Relaxed structures from a DFT study of interstitial H near the interface of ZrO2/SiO2 on Si(001)

They can include metastable forms and reference structures, such as a clean host or a free molecule. Learned potentials proposed many of the starting structures, and made any amorphous part.

A periodic cell (H9O260Si244Zr66, charge +1), relaxed in HSE06:
579
Lattice="10.8885 10.8885 0 -10.8885 10.8885 0 1.0815 -0.3679 38.1182" pbc="T T T"
O -2.562 8.101 0.225
O -8.03 13.604 0.16
O 2.858 13.604 0.16
O -2.562 18.989 0.224
Si -1.423 9.257 0.296
Si -6.854 14.727 0.302
Si 4.035 14.727 0.304
Si -1.424 20.146 0.293
Si 1.6 1.717 0.43
Si 2.008 7.043 0.394
Si 1.6 12.606 0.431
Si 2.008 17.932 0.395
Si -3.682 6.964 0.52
Si -6.782 9.378 0.453
Si 4.106 9.378 0.453
Si -3.682 17.852 0.518
Si -1.709 3.564 0.642
Si -3.38 12.676 0.598
Si 7.509 12.676 0.597
Si -1.709 14.453 0.641
Si 0.247 8.137 1.573
Si -8.06 10.933 1.644
Si 2.829 10.933 1.644
Si 0.247 19.026 1.572
Si 3.028 5.448 1.735
Si -2.409 10.895 1.741
Si 8.479 10.895 1.739
Si -5.216 13.659 1.681
Si 5.672 13.658 1.681
Si 3.028 16.337 1.736
Si -2.577 5.376 1.825
Si -5.252 8.182 1.771
Si 5.637 8.182 1.77
Si -2.577 16.265 1.825
Si 0.106 2.749 1.871
Si 0.106 13.638 1.871
Si -1.101 6.784 3.021
Si -9.36 9.526 3.023
Si 1.529 9.526 3.023
Si -6.618 12.258 3.002
Si 4.271 12.258 3.002
Si -1.101 17.673 3.021
Si 1.561 4.147 3.088
Si -6.547 6.789 3.148
Si 4.341 6.789 3.147
Si -3.856 9.561 3.073
Si 7.033 9.561 3.072
Si 1.561 15.035 3.088
Si -1.103 1.283 3.212
Si -3.965 4.098 3.18
Si -1.103 12.172 3.212
Si -3.965 14.987 3.18
Si -7.976 8.181 4.408
Si -2.483 8.156 4.396
Si 2.913 8.181 4.408
Si -5.259 10.907 4.408
Si 5.63 10.907 4.408
Si -7.96 13.619 4.402
Si 2.928 13.62 4.402
Si -2.483 19.044 4.395
Si -2.539 2.699 4.458
Si 0.214 5.478 4.462
Si -10.633 10.827 4.519
Si 0.256 10.827 4.519
Si -2.539 13.588 4.458
Si 0.214 16.367 4.462
Si -5.247 5.457 4.559
Si -5.246 16.346 4.559
Si -1.157 4.083 5.795
Si 4.251 4.073 5.828
Si -3.833 6.826 5.827
Si 1.568 6.836 5.802
Si -6.604 9.535 5.785
Si -1.153 9.489 5.82
Si 4.285 9.535 5.784
Si -3.907 12.244 5.803
Si 6.982 12.244 5.803
Si -9.283 12.252 5.811
Si 1.605 12.252 5.811
Si -1.156 14.972 5.796
Si 4.251 14.961 5.828
Si -3.832 17.715 5.827
Si 1.568 17.725 5.803
Si -1.153 20.377 5.82
Si -2.526 10.878 7.138
Si 8.362 10.878 7.138
Si 0.212 2.72 7.156
Si -2.497 5.441 7.188
Si 2.909 5.465 7.16
Si -5.228 8.183 7.162
Si 0.207 8.15 7.189
Si 5.661 8.184 7.162
Si -7.938 10.898 7.185
Si 2.951 10.898 7.184
Si -5.251 13.61 7.165
Si 0.213 13.609 7.156
Si 5.637 13.609 7.165
Si -2.496 16.33 7.189
Si 2.909 16.353 7.161
Si 0.207 19.039 7.19
Si -1.174 1.355 8.5
Si -3.89 4.075 8.523
Si 1.559 4.108 8.515
Si -6.595 6.803 8.516
Si 4.294 6.803 8.515
Si -9.318 9.522 8.525
Si -3.863 9.54 8.527
Si 1.57 9.522 8.523
Si 7.026 9.54 8.528
Si -1.174 12.244 8.5
Si -6.576 12.26 8.55
Si 4.313 12.26 8.55
Si -3.889 14.964 8.523
Si 1.56 14.996 8.516
Si -1.145 6.799 8.562
Si -1.145 17.688 8.563
Si 2.95 2.778 9.865
Si -5.242 5.439 9.888
Si 0.209 5.435 9.913
Si 5.647 5.44 9.887
Si -7.937 8.174 9.887
Si -2.523 8.171 9.905
Si 2.951 8.174 9.885
Si 8.365 8.172 9.906
Si -5.195 10.905 9.897
Si 0.168 10.863 9.854
Si 5.693 10.906 9.898
Si 11.056 10.863 9.855
Si -2.54 13.59 9.883
Si 8.348 13.59 9.882
Si 2.952 13.666 9.865
Si 0.21 16.324 9.914
Si 1.558 1.374 11.102
Si 1.559 12.262 11.101
Si -1.204 4.079 11.225
Si -3.902 6.81 11.246
Si 1.585 6.815 11.245
Si 6.986 6.81 11.247
Si -6.534 9.528 11.227
Si 4.354 9.526 11.227
Si -1.202 14.967 11.226
Si 1.585 17.702 11.248
Si 4.314 4.1 11.298
Si -1.184 9.534 11.291
Si 9.705 9.534 11.293
Si -3.863 12.242 11.315
Si 7.026 12.242 11.317
Si 4.315 14.988 11.3
Si -7.923 10.97 12.431
Si 2.965 10.967 12.43
Si 0.171 2.649 12.467
Si 0.175 13.538 12.467
Si -2.552 5.458 12.603
Si 2.964 5.511 12.636
Si 0.218 8.169 12.605
Si -2.552 16.346 12.602
Si 2.965 16.398 12.639
Si 0.218 19.057 12.606
Si -5.207 8.173 12.662
Si 5.681 8.173 12.664
Si -2.558 10.845 12.726
Si 8.331 10.846 12.729
Si -5.214 13.614 12.687
Si 5.676 13.615 12.689
Si 1.529 4.04 13.74
Si 1.532 14.925 13.746
Si -9.223 9.601 13.772
Si 1.665 9.599 13.774
Si -1.161 6.815 13.959
Si -6.614 12.202 13.959
Si -1.107 12.208 13.96
Si 4.276 12.198 13.956
Si 9.781 12.21 13.965
Si -1.161 17.701 13.958
Si -6.634 6.916 14.083
Si 4.252 6.916 14.083
Si -3.878 15.008 14.055
Si 7.012 15.009 14.059
Si -3.886 9.476 14.179
Si 7.005 9.473 14.18
Si 2.618 2.518 15.104
Si 0.043 5.179 15.095
Si 2.621 13.397 15.106
Si 0.04 16.064 15.095
Si 0.562 0.183 15.192
Si -2.164 2.971 15.23
Si -7.609 8.774 15.244
Si 3.279 8.776 15.247
Si 0.559 11.069 15.191
Si -2.168 13.854 15.223
Si -5.793 10.4 15.257
Si 5.098 10.399 15.257
Si -5.029 5.766 15.353
Si 5.856 5.764 15.351
Si -2.648 7.846 15.497
Si 8.242 7.841 15.499
O 1.561 1.393 15.638
O 1.562 12.274 15.64
O -1.049 4.088 15.708
O -1.053 14.97 15.703
O -3.822 6.764 15.813
O 7.063 6.762 15.806
H 0.823 5.803 16.187
H 0.818 16.69 16.186
O 3.034 3.327 16.453
O 3.052 14.19 16.46
O 0.316 10.249 16.598
O -2.72 13.095 16.564
O 8.176 13.114 16.579
O 0.322 21.138 16.596
O 2.5 8.666 16.725
H -5.512 10.824 16.659
H 5.375 10.826 16.659
O 2.499 19.544 16.717
O 5.133 5.399 16.768
O 5.136 16.281 16.767
O -1.973 8.11 16.989
O -1.978 18.986 16.991
Si 1.294 9.375 17.564
Si 1.296 20.255 17.561
Si 2.586 3.394 18.001
Si 2.586 14.278 18.001
O -4.406 14.446 17.979
O 6.49 14.457 18.005
O -0.85 16.823 18.049
O -0.849 5.948 18.057
Si -3.019 13.621 18.06
Si 7.879 13.635 18.077
O 1.072 14.893 18.122
O 1.077 4.017 18.151
Si 5.317 4.655 18.177
Si -1.097 7.538 18.234
Si 5.315 15.549 18.182
Si -1.094 18.414 18.233
O 0.351 8.264 18.276
O 0.344 19.149 18.258
O -1.656 14.381 18.544
O -1.648 3.508 18.568
O -8.238 12.806 18.628
O 3.829 4.212 18.676
Si -0.378 4.533 18.705
O -8.911 10.267 18.724
O 1.961 10.271 18.739
O 2.634 12.81 18.654
O 3.828 15.097 18.677
Si -0.382 15.403 18.684
O -3.403 12.411 19.039
O 7.5 12.418 19.049
O -4.975 5.602 19.363
O 5.925 5.583 19.362
Si -8.828 11.647 19.562
Si 2.043 11.649 19.582
O -1.849 7.801 19.682
O -1.857 18.661 19.677
O 0.558 1.243 19.959
O -4.27 10.114 20.049
O 6.653 10.113 20.039
O 0.542 12.122 19.997
O -0.163 4.797 20.284
Si -3.375 11.455 20.322
Si 7.541 11.457 20.326
O -0.162 15.633 20.264
O -1.791 11.115 20.531
O 9.121 11.137 20.549
Si -4.51 5.225 20.866
O -7.956 11.476 20.912
O 2.915 11.468 20.931
Si -4.509 16.101 20.87
Si -0.493 1.022 21.137
O -3.069 4.561 21.135
Si -0.547 11.921 21.142
O -3.057 15.466 21.143
H 1.164 7.522 21.341
Si -1.683 8.017 21.283
Si -1.682 18.901 21.273
Zr -4.907 8.831 21.382
Zr 5.981 8.837 21.356
O -5.575 15.04 21.52
O 5.297 15.081 21.527
O -4.498 6.693 21.579
O 6.352 6.674 21.59
O 3.279 5.732 21.704
O 4.101 8.23 21.717
O -0.395 8.839 21.669
O -3.825 12.115 21.72
O 7.058 12.096 21.724
O -0.509 19.851 21.667
O 3.248 16.654 21.773
Zr -1.185 4.464 21.88
Zr -1.165 15.378 21.872
O -0.854 2.416 21.953
O -6.744 8.236 21.963
O -0.878 13.311 21.964
O -1.586 6.599 22.124
O -2.999 8.636 22.085
O 7.857 8.586 22.079
O -1.558 17.497 22.134
O 2.864 3.15 22.232
O 1.582 7.598 22.202
O 2.887 14.036 22.248
Si 3.919 4.348 22.27
Si 3.908 15.272 22.289
O 1.55 18.578 22.264
O 0.166 0.29 22.427
Si 3.141 7.162 22.4
O 0.032 11.151 22.45
Si 3.02 18.083 22.476
O -5.524 10.301 22.67
O 5.332 10.282 22.672
Zr -7.749 11.918 22.824
Zr 3.157 11.931 22.829
O 0.397 4.823 23.216
O 0.394 15.681 23.234
Zr 0.69 20.12 23.217
Zr 0.634 9.336 23.325
O 2.542 9.919 23.349
Zr -3.309 6.649 23.415
O -8.301 9.964 23.377
Zr -3.302 17.549 23.4
Zr -4.321 11.766 23.617
Zr 6.587 11.751 23.62
O -6.019 12.843 23.677
O 4.891 12.831 23.688
O 1.605 1.826 23.815
O 1.582 12.693 23.772
O 3.854 4.627 23.911
O -4.415 5.037 23.944
O 3.86 15.49 23.941
O -4.42 15.936 23.932
O -2.032 4.881 24.017
O 3.358 7.258 24.038
O -2.037 15.782 24.022
Zr -0.452 1.549 24.053
O -4.999 7.635 24.14
O 5.866 7.649 24.122
Zr -0.483 12.465 24.068
O -2.485 12.904 24.104
O 8.411 12.894 24.091
O 3.354 18.107 24.143
Zr 1.853 3.837 24.235
Zr -6.455 9.219 24.244
Zr 1.855 14.717 24.247
Zr 4.44 9.248 24.288
O 0.588 7.841 24.734
Zr -0.475 6.023 24.828
Zr -0.463 16.923 24.829
O 0.574 18.729 24.784
O -2.15 7.457 24.872
O -0.231 10.62 24.854
O 10.641 10.632 24.85
O -2.168 18.352 24.874
O -4.652 10.175 24.987
O 6.231 10.171 24.998
Zr 5.042 5.948 25.096
Zr -3.388 14.535 25.141
Zr 7.511 14.516 25.144
Zr 5.034 16.835 25.103
O -7.17 11.207 25.2
O 3.701 11.182 25.17
O 0.114 3.095 25.343
O 0.123 13.962 25.354
O 1.382 5.5 25.537
O 1.384 16.371 25.548
O -4.319 12.594 25.626
O 6.586 12.579 25.632
Zr -6.357 13.087 25.831
Zr 4.546 13.092 25.829
O 2.714 3.042 25.977
O 2.713 13.89 25.978
O -5.307 14.923 26.043
O -7.176 8.767 26.147
O 3.692 8.754 26.145
O 5.589 14.905 26.051
Zr 2.141 18.205 26.138
Zr 2.125 7.308 26.16
O -4.18 6.28 26.447
O 6.7 6.286 26.441
O 3.741 6.048 26.612
O -2.285 9.781 26.623
O 8.609 9.781 26.636
O 3.756 16.919 26.634
O -1.086 6.023 26.71
O -1.101 16.903 26.704
Zr -2.583 7.596 26.891
Zr 8.31 7.596 26.887
Zr 10.528 10.438 26.921
Zr -4.087 10.666 26.872
Zr 6.82 10.668 26.887
O 1.482 0.798 26.997
O -2.891 3.762 27.036
O 1.272 9.13 27.006
Zr -0.38 10.43 26.958
Zr -7.859 10.467 27.046
O 1.473 11.672 27.004
O -2.898 14.652 27.035
O 1.288 20.027 27.01
Zr 3.02 10.469 27.05
O -0.947 1.48 27.162
O -0.954 12.362 27.158
Zr 0.943 2.739 27.254
Zr 0.948 13.622 27.274
O 4.711 11.776 27.45
O -6.167 11.783 27.466
O -4.384 8.842 27.697
O 6.497 8.844 27.695
Zr -4.376 4.922 28.024
Zr -4.377 15.813 28.02
O -0.91 7.966 28.14
O -0.906 18.84 28.136
O 1.89 6.869 28.186
O 1.903 17.768 28.187
O -0.488 3.941 28.325
O -3.616 12.039 28.303
O 7.27 12.043 28.313
O -0.489 14.824 28.321
O 2.264 3.758 28.442
O 2.269 14.654 28.441
Zr -1.994 13.392 28.547
Zr 3.372 5.462 28.637
Zr 8.904 13.392 28.552
O -5.965 14.569 28.587
O 4.928 14.562 28.594
Zr 3.368 16.369 28.642
O -2.85 6.198 28.667
O -2.855 17.086 28.668
Zr -0.92 5.885 28.89
Zr -0.922 16.775 28.885
O -5.672 6.4 28.981
O 5.21 6.4 28.97
O -8.088 9.695 29.025
O 2.795 9.692 29.016
O 10.628 10.347 29.014
O -0.263 10.35 29.025
Zr 0.836 8.525 29.14
Zr 0.838 19.417 29.132
Zr -5.276 12.776 29.355
Zr 5.613 12.782 29.362
O 0.886 1.89 29.525
Zr -5.098 8.338 29.548
Zr 5.788 8.335 29.545
O 0.896 12.779 29.517
O -3.579 14.361 29.557
O 7.314 14.366 29.559
O -5.468 10.507 29.806
O 5.413 10.501 29.799
O -7.155 12.409 30.028
O 3.734 12.407 30.029
O 0.168 6.966 30.258
O 0.168 17.852 30.254
Zr 2.34 2.967 30.359
O -1.637 12.753 30.43
O 9.246 12.752 30.435
Zr 2.348 13.862 30.36
O 2.873 5.112 30.506
O 2.873 15.996 30.514
O -3.494 8.228 30.551
O 7.39 8.229 30.55
Zr -7.265 10.373 30.681
Zr 3.621 10.369 30.679
Zr 0.005 11.389 30.765
Zr 10.89 11.378 30.756
O -1.323 4.646 30.926
O -1.326 15.531 30.925
O 0.922 9.377 31.044
O 0.918 20.262 31.043
O -6.44 8.499 31.067
O 4.443 8.496 31.062
O -5.032 13.392 31.412
O 5.857 13.394 31.414
Zr -2.961 14.147 31.577
Zr 7.931 14.147 31.579
O 1.952 0.879 31.767
O 1.953 11.77 31.768
O 1.071 14.58 31.847
O 1.074 3.699 31.851
Si -3.167 8.426 32.121
Si 7.719 8.426 32.12
Si -0.294 15.395 32.15
O 3.533 3.41 32.212
Si -0.293 4.511 32.153
O 3.532 14.296 32.218
O -3.803 4.946 32.267
Zr 0.285 7.903 32.343
O -3.806 15.834 32.264
Zr 0.282 18.788 32.336
O 2.434 7.226 32.432
O -1.701 7.878 32.374
O 2.433 18.113 32.432
O -1.705 18.763 32.372
O -3.417 9.971 32.497
O 7.466 9.97 32.498
O -1.003 10.993 32.458
O 9.882 10.987 32.453
Zr 2.537 5.198 32.645
Zr 2.534 16.085 32.647
Si -6.051 13.498 32.684
Si 4.839 13.498 32.688
O 0.359 5.841 32.779
O -3.057 12.612 32.803
O 7.83 12.611 32.806
O 0.36 16.724 32.775
O -4.354 7.603 32.945
O 6.53 7.602 32.943
O -7.687 9.856 32.865
O 3.204 9.857 32.862
O -6.636 12.02 33.041
O 4.257 12.019 33.044
Si -2.473 11.149 33.112
Si 8.415 11.147 33.111
O 4.755 5.965 33.153
Zr -6.81 7.977 33.164
Zr 4.08 7.978 33.163
Si -8.146 11.382 33.157
Si 2.746 11.383 33.158
O 4.757 16.855 33.154
O -1.092 3.613 33.276
Si -4.487 5.956 33.292
Si 6.4 5.955 33.291
O -1.092 14.5 33.276
O -5.455 14.195 34.03
O 5.435 14.196 34.032
O 0.297 8.729 34.137
O 0.296 19.612 34.132
O 1.925 0.796 34.479
O 1.928 11.684 34.48
O 2.439 5.234 34.595
O 2.439 16.121 34.598
O -3.68 5.846 34.701
O -2.619 10.97 34.73
O 8.27 10.969 34.73
O -3.681 16.734 34.699
Si -0.884 3.445 34.934
Si -0.884 14.333 34.934
O 3.42 7.632 35.003
O 3.418 18.521 35.005
O 0.637 2.887 35.283
O 0.637 13.774 35.282
O -1.623 7.464 35.443
O -2.078 13.396 35.442
O 8.81 13.396 35.441
O -1.624 18.351 35.441
O 3.494 2.527 35.514
O -1.244 4.912 35.494
O 3.495 13.416 35.515
O -1.245 15.8 35.493
Si 1.966 1.945 35.635
Si 2.447 6.472 35.637
Si -0.136 8.144 35.574
Si 1.967 12.834 35.636
Si -5.77 13.676 35.563
Si 5.12 13.677 35.565
Si 2.446 17.36 35.638
Si -0.137 19.031 35.571
Si -2.393 6.06 35.681
O -4.673 12.462 35.697
O 6.216 12.462 35.698
Si -2.394 16.947 35.68
Si -3.062 12.14 35.755
Si 7.827 12.139 35.754
O 0.943 6.995 35.916
O 0.941 17.882 35.916
O -0.082 9.215 36.817
O -5.45 14.671 36.814
O 5.439 14.672 36.816
O -0.083 20.103 36.814
O 1.886 1.241 37.09
O 2.873 5.903 37.093
O 1.886 12.129 37.09
O 2.872 16.791 37.095
O -3.021 5.997 37.173
O -3.022 16.885 37.172
O -2.728 11.685 37.255
O 8.162 11.685 37.254
H -0.157 3.617 37.425
H -5.054 9.583 37.36
H 5.835 9.584 37.36
H -0.157 14.505 37.425
O -6.785 7.881 38.09
O 4.104 7.882 38.09
